Simulation summary

PBEsol run on PbCdSSe (space group #160), +1% biaxial strain parallel to (101̄0) finished: lattice constant c = 20.11 Å, ρ = 7.416 g/cc, mean distance to the closest neighbouring atom = 2.803 Å, minimum first-shell coordination distance d_min of S = 2.712 Å, d_max from S to its first coordination shell = 2.977 Å, strain component in the direction normal to (101̄0) = -1.003 %
PBEsol run on t-ZrO₂, +1% [100] uniaxial strain finished: lattice constant c = 5.172 Å, ρ = 6.125 g/cc, mean distance to the closest neighbouring atom = 2.076 Å, minimum first-shell coordination distance d_min of O = 2.071 Å, d_max from O to its first coordination shell = 2.086 Å, mean lateral strain ε_lat = -0.329 %; vs measured: unstrained ZrO2 (tetragonal, P42/nmc): a = 3.607, c = 5.176 Å (powder, XRD), density = 6.1 g/cm³ (high-temperature form)